Task: estimate the hybrid DFT (HSE06) result for Cu6TaVTe8 (space group P-4m2) (+3% biaxial strain in the (110) plane).
Answer: atomic volume 28 Å^3/atom

Q: What does hybrid DFT (HSE06) give for Hg2Zn3MgS6 (space group P1)?
A: The mass density is 5.067 g/cc, the average nearest-neighbor distance ⟨d_NN⟩ is 2.392 Å, the a-axis length is 6.497 Å, the b-axis lattice constant is 6.883 Å, the c lattice constant is 6.886 Å and the mean distance d_avg of the 4 nearest atoms from the Mg site is 2.442 Å.

Task: estimate the DFT (r2SCAN) result for SnIn2F6 (space group Fm-3m).
Answer: atomic volume 18 Å^3/atom

Q: What does DFT (LDA) give for MgCaRb2As2 (space group P-4m2)?
A: The m_e* is 0.15 m_e.

Task: estimate the DFT (r2SCAN) result for Li2ZnBr2I2 (space group P1) (+2% uniaxial strain along [010], other dimensions held) (remark: doubtful).
Answer: m_h* (harmonic average over directions) 1.276 m_e

Q: What does DFT (r2SCAN) give for DyNaSSe (space group R3m)?
A: The magnetization M is 1.2 μB/atom.

Task: estimate the DFT (PBEsol) result for Au5Pt (space group P2/m).
Answer: atomic volume 17 Å^3/atom

Q: What does DFT (PBEsol) give for FeInMgCl6 (space group P312)?
A: The near-Fermi-level density of states (DOS, window half-width ≈ 0.2 eV) is 0.740 states/eV per atom, the spin polarization P close to the Fermi level is -55.66 % and the maximum local spin moment is 3.464 μB.

Q: What does DFT (r2SCAN) give for BiSn3Ag4Ba2 (space group P-4m2)?
A: The a-axis length is 4.869 Å, the c lattice constant is 11.61 Å, the mass density is 7.669 g/cc and the average nearest-neighbor distance ⟨d_NN⟩ is 2.993 Å.

Task: estimate the PET-OMAD-S (machine-learned potential) result for Cu2HgPbS2Te2 (space group Fmm2).
Answer: lowest ω_opt(Γ) (< 0 if imaginary) 36.02 cm^-1

Q: What does DFT (r2SCAN) give for Ag2SiS3 (space group P21/c) ((001)-plane biaxial strain: +1%)?
A: The m_h* (harmonic average over directions) is 1.981 m_e, the strain energy per atom is 0.714 meV/atom and the average in-plane stress (tensile positive) is 0.579 GPa.

Q: What does DFT (LDA) give for Co2ReSi (space group Fm-3m) (fixed MnCo2Si cell)?
A: The near-Fermi-level density of states (DOS, window half-width ≈ 0.2 eV) is 1.513 states/eV per atom, the average electron speed at the Fermi level is 2.168 10⁵ m/s, the spin polarization P close to the Fermi level is -5.90 % and the maximum local spin moment is 0.063 μB.

Q: What does optB88-vdW give for gamma-TeO2?
A: The m_h* (harmonic average over directions) is 4.085 m_e.

Q: What does HSE06@PBE give for Ca2NCl (space group R-3m)?
A: The calculated direct band gap is 3.705 eV.

Q: What does DFT (PBEsol) give for ScRhSn (space group Pnma)?
A: The near-Fermi-level density of states (DOS, window half-width ≈ 0.4 eV) is 0.516 states/eV per atom, the Hill shear modulus is 37.17 GPa, the Hill-averaged Young's modulus is 100.6 GPa, the Hill-averaged Poisson ratio is 0.353, the speed of sound (longitudinal, polycrystalline) is 4.584 km/s and the speed of sound (shear waves, polycrystal) is 2.182 km/s.

Q: What does WC give for CoAu7 (space group Fm-3m) (remark: not the ground state)?
A: The magnetization M is 0.2 μB/atom.

Q: What does hybrid DFT (HSE06) give for PtCuMnMg (space group F-43m) (remark: not the ground state)?
A: The heat of formation is -0.5 eV atom⁻¹.

Task: estimate the hybrid DFT (HSE06) result for Ba3As2O8 (space group R-3m) (fixed Ba3Nb2O8 cell).
Answer: calculated direct band gap 5.967 eV and m_h* (harmonic average over directions) 2.583 m_e

Q: What does MS0 give for PdIr4Nb5 (space group P4/mmm) ([001] axis strained uniaxially by +1%)?
A: The near-Fermi-level density of states (DOS, window half-width ≈ 0.2 eV) is 0.802 states/eV per atom.

Task: estimate the DFT (r2SCAN) result for AlGa4BP6 (space group P3m1).
Answer: bulk elastic modulus 94 GPa

Q: What does DFT (PBEsol) give for TaPb2AlO6 (space group Fm-3m)?
A: The m_e* is 0.26 m_e.

Q: What does PBEsol+DMFT give for Co2RuMgC (space group P4/mmm) ((001)-plane biaxial strain: +3%)?
A: The largest paramagnetic-state d-shell local moment at long times is 0.683 μB, the largest instantaneous d-shell moment m_inst is 1.520 μB and the ratio of the quasiparticle effective mass to the band mass is 2.208.

Q: What does PET-OMat-S (machine-learned potential) give for Pd2Ag2Ba2Sb3 (space group I-4m2)?
A: The Hill shear modulus is 20.96 GPa, the Hill-averaged Young's modulus is 55.21 GPa, the C11 is 80.68 GPa, the C12 is 26.01 GPa, the C13 is 39.29 GPa and the C33 is 84.34 GPa.

Q: What does hybrid DFT (HSE06) give for Ag3Sc3Te2Se4 (space group C2/m)?
A: The atomic volume is 23 Å^3/atom.

Q: What does hybrid DFT (HSE06) give for FeRuSr2O6 (space group C2/m) ([100] axis strained uniaxially by +0.5%) (remark: doubtful: a label or description may not fit the structure that was computed)?
A: The a-axis length is 9.579 Å.

Q: What does MACE-MPA-0 (machine-learned potential) give for wurtzite InSb (at 1 GPa)?
A: The enthalpy referenced to the rock salt (B1) polymorph is -81.69 meV/atom.

Task: estimate the LDA (VWN) result for Co6RhMo (space group P4/mmm).
Answer: magnetization M 0.7 μB/atom

Q: What does DFT (PBEsol) give for CuNiSrSi (space group P63mc) ([11-20] axis strained uniaxially by -0.8%)?
A: The atomic volume is 18 Å^3/atom.

Q: What does rev-vdW-DF2 give for Li2TeCl6 (space group P-31m) ([1-100] axis strained uniaxially by +4.5%)?
A: The atomic volume is 24 Å^3/atom.

Task: estimate the DFT (LDA) result for NpB6 (space group P4/mmm).
Answer: atomic volume 9 Å^3/atom

Q: What does MACE-MPA-0 (machine-learned potential) give for GaMoNb4 (space group P4/mcc)?
A: The heat of formation is 0.0 eV atom⁻¹.

Q: What does hybrid DFT (HSE06) give for CoLa (space group Cmcm)?
A: The calculated VBM–CBM gap is 0.0 eV.